the reaction SiH4* → SiH3* + H* on Si-terminated tetragonal MoSi2(112) precovered with 14.5 F per nm², 1.24 nm² cell by RPBE//rev-vdW-DF2 (remark: not checked against measurements; the surface itself rearranges; the layer rearranges into a higher form than its reference, and a lower one may exist; an adsorbed state may be short-lived; the layer has a lower arrangement that the search missed; may include a further rebuilding of the surface) → reaction energy (each species adsorbed separately) 0.57 eV
cyclo[CH2CH2CH2CH2CH2]* → cyclo[CH2CH2CH2CH2CH]* + H* on Rh(111) by optB88-vdW//rev-vdW-DF2 (remark: not checked against measurements) → reaction energy (each species adsorbed separately) 0.08 eV
reaction Ta((CH3)3CN)(N(CH3)2)2* → Ta(N(CH3)2)2* + (CH3)3CN* on Si-terminated TaSi2(10-12) by rev-vdW-DF2 (remark: this method puts whole depositions too far uphill) → reaction energy (each species adsorbed separately) -0.18 eV
bare Ru(0001), reaction MoO2Cl2 → MoOCl2* + O* at a full inhibitor layer of 3-hexyne (bound by hexyne → C6H9* + ½ H2; 3.2 per nm²), 1.57 nm² cell by rev-vdW-DF2//r²SCAN+rVV10 (remark: not checked against measurements; the inhibitors move aside, over an unknown barrier) → reaction energy (from the separated reactants to the adsorbed products) -0.50 eV
elementary step N2* → 2N* on Mo(110) in the presence of 12.5 NH* per nm², supercell area of 1.12 nm² by optB88-vdW//rev-vdW-DF2 (remark: not checked against measurements) → reaction energy (each species adsorbed separately) -1.69 eV
the reaction Ru(CH3C(CH2)C(CH2)CH2)* → Ru* + CH3C(CH2)C(CH2)CH2* on Al-terminated RuAl(100) by RPBE//rev-vdW-DF2 (remark: this method puts whole depositions too far uphill) → reaction energy (each species adsorbed separately) 0.50 eV
amorphous Ta2O5 with 4.7 OH/nm², reaction OH* + BuPO3H2 → O2P(OH)Bu* + H2O (BuPO3H2 = butylphosphonic acid), surface cell area 1.27 nm² by r²SCAN+rVV10 (remark: not checked against measurements; one patch of a glass that a learned potential made; the slab has a lower form) → reaction energy (from the separated reactants to the adsorbed products) -2.24 eV, reaction energy (from the separated reactants to the separated products) -0.89 eV, desorption energy of the gaseous product 1.35 eV
a-SiOCN (11 at.% H, Si40O40N18C10H14 supercell), reaction Si-O + H2O → Si-OH + H-O of one molecule with one Si-O bond, Si–O scission at a site chosen as representative, 1.63 Å bond, target Si bound to 2 O, 1 N and 1 C, leaving-group O shared by 2 Si with a bridging angle of 126° by r²SCAN on r²SCAN+rVV10 geometries (remark: the same calculation in r2SCAN+rVV10 missed its lab check on reaction energies; the glass is a bond-switching model; the attacked bond doesn't fully break) → reaction energy (from the free gas and the empty glass, negative if favourable) 1.10 eV
protonation of adsorbed acac by HCOOH* to form Hacac* and HCOO* on Co(0001), Hacac: acetylacetone (enol), acac: acetylacetonate by RPBE//rev-vdW-DF2 (remark: not checked against measurements) → reaction energy (each species adsorbed separately) -0.01 eV
dissociation of adsorbed COH into CO* and H* on Si-terminated NiSi2(111) by optB88-vdW//rev-vdW-DF2 (remark: not checked against measurements) → reaction energy (each species adsorbed separately) -0.71 eV
dissociation of adsorbed PF2 into PF* and F* on Si-terminated CoSi2(111) by r²SCAN+rVV10//rev-vdW-DF2 (remark: not checked against measurements) → reaction energy (each species adsorbed separately) -0.57 eV
amorphous SiO2 containing one OH for every six silicon atoms (simulated as Si36O75H6), reaction Si-O + H2O → Si-OH + H-O of one molecule with one Si-O bond, one bond chosen as representative, 1.62 Å long, coordination 4 O at the attacked Si and 2 Si at the leaving O, angle at that O 142° by PBE0-D3(BJ) on r²SCAN+rVV10 geometries (remark: the same calculation in r2SCAN+rVV10 missed its lab check on reaction energies; the glass is a bond-switching model) → reaction energy (from the free gas and the empty glass, negative if favourable) 0.15 eV
the reaction cyclo[C(CH2CH3)CH2CH2CHCH]* → EtCpH* + H* on Ru/Si-terminated CsCl-type RuSi(110), EtCpH: 1-ethylcyclopentadiene by RPBE//rev-vdW-DF2 (remark: not checked against measurements) → reaction energy (each species adsorbed separately) 0.10 eV
amorphous SiO2 with 4.1 OH/nm², reaction O-[C6H15Si]* + MoCl5 → O-MoCl4* + [C6H15Si]Cl at a full inhibitor layer of butyl(dimethylamino)dimethylsilane (bound by SiMe2(nBu)(NMe2) + H* → SiC6H15* + C2H7N; 2.1 per nm²), surface cell area 1.45 nm² by optB88-vdW//r²SCAN+rVV10 (remark: not checked against measurements; one patch of a glass that a learned potential made; the separated products may be too high; the slab has a lower form) → reaction energy (from the separated reactants to the separated products) 0.61 eV
clean W(110) surface, reaction ZrCl4 → ZrCl3* + Cl*, surface cell area 1.13 nm² by optB88-vdW//r²SCAN+rVV10 (remark: not checked against measurements) → reaction energy (from the separated reactants to the adsorbed products) -2.83 eV
reaction CoCl* → Co* + Cl* on Co/Si-terminated CoSi(100) precovered with 15.4 Si per nm², supercell area of 1.17 nm² by r²SCAN+rVV10//rev-vdW-DF2 (remark: this method puts whole depositions too far uphill; the surface itself rearranges; the layer rearranges into a higher form than its reference, and a lower one may exist; the slab's lower magnetic state isn't used) → reaction energy (each species adsorbed separately) -1.28 eV